Calculated properties

Crystal	Symmetry	Case	Theory	Remark	Result
silicon	-	N–Ge complex (N$_{\mathrm{i}}$–Ge$_{\mathrm{Si}}$), N↑ − N↓ equivalent to 0 μB at q = +1 and 1 μB at q = 0	HISS	other motions may carry the capture; such barriers missed their lab check, and real ones can be far lower	Marcus barrier for conduction-band electron capture by the +1 charge state 0.54 eV; non-radiative hole-capture barrier by Marcus theory, starting from charge state 0 0.45 eV
ligand redistribution SiF$_2$(CH$_2$CH$_3$)$_2$(g) + Zn(C$_2$H$_5$)$_2$(g) → SiF(CH$_2$CH$_3$)$_3$(g) + Zn(C$_2$H$_5$)F(g)	-	-	ωB97X-D3(BJ)	-	Si–F interatomic distance for the bond that reacts in the first reactant 1.60 Å; Si–F Mayer bond order in the first reactant (reacting bond) 1.11; Si Hirshfeld charge (first reactant) 0.50 e; length of the zinc–carbon bond that reacts in the second reactant 1.96 Å; MBO of the reacting Zn–C bond in reactant 2 0.97; Hirshfeld charge on Zn in the second reactant 0.48 e
β-Si3N4	P63/m	C on Si's site next to Hf on Si's site, net spin 0 μB at charge -2 and 1 μB at charge -3	HISS	it has rearranged away from the named sites; such values missed their lab check	PL FWHM (0 K, hole capture, initial charge -3) 0.67 eV
Y-doped antipolar orthorhombic Pbca ZrO$_2$ with 12.5% Y on the cation sites and 3.12% charge-compensating O vacancies on the O sites	-	epitaxially strained to the (001) plane of the polar phase at +2% biaxial strain, in its own lowest-energy orientation, single Zr$_{28}$Y$_4$O$_{62}$ SQS	r2SCAN+rVV10	-	mean Y charge state from Bader partitioning, positive for electron loss 2.25 e; mean Zr charge state from Bader partitioning, positive for electron loss 2.68 e; mean O charge state from Bader partitioning, positive for electron loss -1.36 e
α-cristobalite SiO2(101) with 4.9 Cl per nm²	-	etch step (*O)3SiCl + HF(g) + HF(g) → (*O)2SiClF + *OH + HF(g) (HF breaking the Si-O back bond, with a second HF as the proton's relay), 1.63 nm² cell	HSE06-D3(BJ)//r2SCAN+rVV10 with a ωB97M-V cluster correction	r2SCAN+rVV10 missed its lab check on barriers	energy barrier from the adsorbed reactants to the transition state 1.05 eV; transition-state energy minus the sum of the isolated reactant energies 0.52 eV; activation energy E$_a$ of the reverse reaction from an intermediate 0.19 eV
Ge–H bond of the SiGe model cluster GeH(SiH$_3$)$_2$–H oxidized by aqueous H$_2$O$_2$ in the presence of HF	-	extra explicit H2O: 3, etchant: 1 M and preassociated, oxidation: single-step	B3LYP-D4/C-PCM	this method missed its lab check; B3LYP-D4 and ωB97M-V disagree, so the saddle may be misplaced; ωB97M-V's barriers for Ge and SiGe are far above those from measured etch rates	Gibbs free energy at 25 °C of the upper point relative to the lower point (points taken from the ωB97M-V barrier) 106.6 kJ/mol
non-crystalline In–Ga–Zn oxide with [In]:[Ga]:[Zn] = 2:1:3	-	O atom (bonded to 2 In and 1 Zn; 2.92 Å from the defect) at interstitial H (charge -1; as a hydroxyl; nearest metals Zn at 2.6 Å, Zn at 2.6 Å, In at 2.6 Å, In at 2.8 Å and In at 2.8 Å)	LAK on r2SCAN geometries	such values missed their lab check; a learned potential made the glass; it may ionize in a larger cell; metals trap two of the electrons, and in HSE06 such forms are almost never as stable as charge +1; includes a lasting rearrangement of the glass	¹⁷O quadrupole coupling constant (C_Q) 4.65 MHz
zirconium silicate	I4$_1$/amd	vacancy–F complex (v$_{\mathrm{Si}}$–F$_{\mathrm{O}}$), charge 0, spin 1/2, about Cs symmetry, nucleus: Zr with 8 O at 2.14 to 2.20 Å, 2.16 Å from the atom with the most spin	PBEsol on HSE06 geometries	-	C$_Q$(⁹¹Zr) 1.90 MHz; spin density integrated over the atom's Voronoi cell -0.017 electrons
Be-substituted GaP (F-43m, Ga-site dopant fraction 6.25%, dopant concentration 1.5×10²¹ cm⁻³)	-	periodically doped with neutral impurities, r2SCAN cell parameters from before doping, excluding SOC	HSE06 on r2SCAN geometries	not checked against measurements	energy of the L-point electron valley measured from the conduction-band edge, without doping 0.238 eV; L-valley energy relative to the conduction band edge (doped minus undoped) -0.001 eV; height of the zone-center valley above the bottom of the conduction band in the pure host 0.505 eV; doping-induced change in the conduction valley offset E$_Γ$ − E$_c$ 0.007 eV
loss of one Si atom from adsorbed SiHSi to the Rh(100) surface, leaving SiH* and Si*	-	-	r2SCAN+rVV10//rev-vdW-DF2	the same calculation in rev-vdW-DF2 missed its lab check; an adsorbate has partly split	activation energy from the adsorbed reactant 1.15 eV
gallium zinc oxide (amorphous, 1 Ga per 5 Zn)	-	Zn atom (bonded to 4 O; 2.44 Å from the defect) at interstitial H (charge +1; as a hydroxyl; nearest metals Ga at 2.4 Å, Zn at 2.4 Å, Zn at 2.5 Å, Ga at 2.6 Å and Zn at 2.7 Å)	r2SCAN	such values missed their lab check; a learned potential made the glass	zinc-67 quadrupolar coupling C_Q -28.0 MHz; EFG tensor asymmetry 0.85
tantalum nitride	P$\bar{6}$2m	Ta-site Ru, lowest of the nonequivalent sites, elemental-reference or zero-vacancy-energy bounds for the rich limits, equilibrium with other compounds disregarded	r2SCAN	not checked against measurements; may not be converged with the cell's size	Ru impurity formation energy in the Ta-rich limit, referenced to bulk Ru 3.31 eV; Ru impurity formation energy in the N-rich limit, referenced to bulk Ru 0.61 eV
interstitial H in amorphous In-Ga-Mg oxide (In:Ga:Mg = 1:1:1)	-	mean over sites	HISS	a learned potential made the glass; leaves out levels buried in the valence band, so may be too shallow	E$_{KS}$(H, occupied) − E$_C$ at charge state -1 -3.21 eV
non-crystalline In–Ga–Zn oxide with [In]:[Ga]:[Zn] = 4:1:1	-	O atom (bonded to 4 In at 2.08 to 2.21 Å), undefected host, quenched structure no. 7	LAK on r2SCAN geometries	such values missed their lab check; a learned potential made the glass	¹⁷O quadrupole coupling constant (C_Q) -1.84 MHz
Pca2_1 HfO$_2$ (100) slab in vacuum (6 cation layers)	-	polarization axis c, 1×2 in-plane supercell, no surface passivation, 2 Hf replaced by In plus 1 O vacancy per 51 Å², substitution one cation layer below the outermost	PBEsol on r2SCAN+rVV10 geometries	not checked against measurements	E$_{sol}$(In) per In, bixbyite In$_2$O$_3$ absorbed, monoclinic HfO$_2$ expelled 0.680 eV per In; doping-induced change in the vacuum level difference (dopant-side surface minus opposite surface) -0.34 eV
the reactant complex of the gas-phase insertion ScCp2Cl + SiCl2 → Sc(SiCl3)Cp2	-	singlet	ωB97X-D3(BJ)	-	r(Sc–Cl) of the scissile bond 2.58 Å; Sc-Cl MBO (bond broken on reaction) 0.51; r_Sc–Si (bond formed during the reaction) 3.57 Å; MBO(Sc–Si) for the bond formed during the reaction 0.02; r_Si–Cl (bond formed during the reaction) 2.28 Å; MBO(Si–Cl) for the bond formed during the reaction 0.72
BN	F-43m	C on B's site next to C on B's site, charge -1, spin 1/2, about C1 symmetry, nucleus: C with 2 N at 1.43 to 1.44 Å and 1 C at 1.45 Å, part of the defect and with the most spin	DD-PBE0 on HSE06 geometries	this charge is never the stable one	¹³C isotropic hyperfine parameter a$_{iso}$ 631 MHz; b(¹³C) (where A∥ = a + 2b) 53.2 MHz; spin density integrated over the atom's Voronoi cell 0.508 electrons
aqueous cleavage of the Si-H bond of SiH-H at an edge of a ten-atom, H-capped silicon cage mimicking a (100) face, by HF$_2$⁻	-	3 extra explicit H2O, [etchant] = 1 M, associative pathway	r2SCAN-D4/SMD//B3LYP-D4	this method missed its lab check; the change with temperature is unreliable	log₁₀(k$_{TST}$/s⁻¹) per bond (80 °C, [etchant] = 1 M) 0.1
diffusion of the pair of substitutional Cu and a vacancy on Si sites along the (114)[1-10] symmetric tilt grain boundary in C11b WSi2	-	-	PBEsol	not checked against measurements	segregation energy relative to the same defect in bulk WSi$_2$ (negative = favourable) -2.95 eV
amorphous In-Ga-Zn oxide (In:Ga:Zn = 2:1:2)	-	O atom (bonded to 2 In and 1 Zn; 3.97 Å from the defect) at interstitial H (charge +1; as a hydroxyl; nearest metals Ga at 2.4 Å, Zn at 2.4 Å, Ga at 2.9 Å, Zn at 3.0 Å and In at 3.3 Å)	HSE06 on r2SCAN geometries	such values missed their lab check; a learned potential made the glass	¹⁷O quadrupole coupling constant (C_Q) 5.43 MHz
thermal ALD of TiSi2 on Si-terminated C49-TiSi2(021) (axes a < c < b) from TiCpCl3, then SiH2I2	-	doses: 10 Pa for 2 s then 100 Pa for 10 s, with 5 s purges	a mean-field microkinetic model on r2SCAN+rVV10//rev-vdW-DF2 (worse than guessing on published processes)	this model missed its lab check; the model has no sink for the precursor's carbon, so any that stays limits growth; some by-products' volatility is assumed; no growth of TiSi2, with solid C favoured; that may be false, as this functional puts deposition too far uphill	net Si growth per cycle at 400 °C 0.00 atoms/nm²; net Ti growth per cycle at 400 °C 0.00 atoms/nm²
GaAlAs$_2$ (P-4m2) at a substitutional Mg doping level of 1.4×10²¹/cm³ (12.5% of Al positions)	-	ordered alloy, neutral dopants in a periodic supercell, undoped r2SCAN lattice parameters, without SOC	LAK on r2SCAN geometries	not checked against measurements	calculated bandgap of the undoped material 1.808 eV
pristine RuAl(110)	-	ordered monolayer of the thiol C12H26S (R-SH → RS* + ½ H2, R = dodecyl)	BEEF-vdW on rev-vdW-DF2 geometries	not checked against measurements; r2SCAN+rVV10's magnetism here may be an artefact; a small difference, which magnifies errors	reaction energy ΔE$_r$ per molecule inserted into the monolayer (from 3.19 to 3.99 molecules/nm², negative if downhill) -3.2 eV; reaction energy ΔE$_r$ per molecule inserted into the monolayer (from 3.99 to 5.32 molecules/nm², negative if downhill) -1.2 eV
gallium arsenide	-	Si–Ga complex (Si$_{\mathrm{As}}$–Ga$_{\mathrm{As}}$), charge +1, spin 1, about Cs symmetry, nucleus: As with 4 Ga at 2.43 to 2.47 Å, 4.11 Å from the atom with the most spin, mean of 2 alike	PBEsol on HSE06 geometries	the ground state is unsure; a mean over unlike nuclei or directions; not a gapped ground state in this method	⁷⁵As NQCC 14.3 MHz; spin density integrated over the atom's Voronoi cell 0.047 electrons
polar orthorhombic (Pca21) ZrO$_2$ with Ce on 6.25% of the cation sites	-	epitaxially strained to the (111) plane of the polar phase at +1% biaxial strain, in its own lowest-energy orientation, single Zr$_{30}$Ce$_2$O$_{64}$ SQS	r2SCAN+rVV10	-	effective coordination number around Ce 6.7; average bond length of Ce 2.271 Å; effective coordination number around Zr 6.7; average bond length of Zr 2.154 Å; effective coordination number around O 3.4; average bond length of O 2.159 Å
the aqueous cleavage of the Si-N bond of Si(SiH3)3-NHSiH3 (a cluster model of silicon-rich nitride) by H3PO4	-	3 further explicit waters, etchant at 1 mol/L, direct path with no adduct	ωB97M-V/SMD//B3LYP-D4	this method missed its lab check; no saddle was found, so a constrained structure stands in for it	electronic energy of the transition state relative to the separated reactants (Si-O forms and Si-N breaks) -18.2 kJ/mol
gaseous Cu(nacnac)(SMe2)	-	name: (dimethyl sulfide)(N,N'-dimethyl-2,4-pentanediiminato)copper	binary-encounter-Bethe (BEB) theory on G0W0 levels//ωB97X-D3(BJ)	not checked against measurements	electron-impact ionisation rate coefficient for Maxwellian electrons at kT = 2 eV 2.4e-15 m³/s; electron-impact ionisation rate coefficient for Maxwellian electrons at kT = 3 eV 1.2e-14 m³/s; electron-impact ionisation rate coefficient for Maxwellian electrons at kT = 5 eV 6.2e-14 m³/s; electron-impact ionisation rate coefficient for Maxwellian electrons at kT = 10 eV 2.8e-13 m³/s
gaseous Mo(OAc)2	-	name: bis(acetato)molybdenum	G0W0@ωB97X-D3(BJ)//ωB97X-D3(BJ)	not checked against measurements	ionization energy of occupied level 19, counted from the highest, degenerate levels grouped 33.4 eV
rutile SnO2	P42/mnm	Tc on Sn's site, charge 0, spin 3/2, about D2h symmetry, nucleus: O with 1 Tc at 2.02 Å and 2 Sn at 2.07 Å, 2.02 Å from the atom with the most spin, mean of 4 alike	r2SCAN on HSE06 geometries	-	¹⁷O quadrupole coupling constant 5.92 MHz; spin density integrated over the atom's Voronoi cell 0.086 electrons
amorphous InGaZnO$_4$ network	-	one Kr atom	transition-state theory on r2SCAN+rVV10	not checked against measurements; a learned potential made the glass; uncertain by an order of magnitude or more; a real film may be far more permeable; in some cells a lower path may be missing, or the gas only turns or shifts at the saddle, or one of the path's saddles is unconfirmed, so the barrier may be too low	decadic logarithm of the gas permeability coefficient in mol/(m s Pa), low-concentration limit, 25 °C, median of 5 model cells -94.6; decadic logarithm of the gas permeability coefficient in mol/(m s Pa), low-concentration limit, 200 °C, median of 5 model cells -65.0; decadic logarithm of the gas permeability coefficient in mol/(m s Pa), low-concentration limit, 400 °C, median of 5 model cells -50.0
the aqueous oxidation of the Si-Sn bond of SiH3-SnH3 (a cluster model of SiGeSn) by HO2⁻	-	3 further explicit waters, etchant at 1 mol/L, multistep oxidation	PBE0-D3(BJ)/SMD//B3LYP-D4	this method missed its lab check; no saddle was found, so a constrained structure stands in for it; in ωB97M-V/SMD it lies below a neighboring minimum, so is no barrier from that side	G$_{rel}$(TS2) at 25 °C (Si–Sn bond rupture, isolated reactants = 0) 20.4 kJ/mol
amorphous LaAlO3	-	reaction Al-O + H2 → Al-H + H-O of one molecule with one Al-O bond, mean over 3 typical bonds	r2SCAN+rVV10	this method missed its lab check on reaction energies; a learned potential made the glass; the search is unsure in glasses with a metal; many such bonds gave no path; at some sites the attacked bond doesn't fully break	reaction energy relative to the gas-phase molecule and the pristine glass (negative = exothermic) 1.61 eV